{"compound": "(103) Co₃Al₂Si surface", "space_group": "P4/mmm", "method": "r2SCAN", "work function [eV]": 4.84}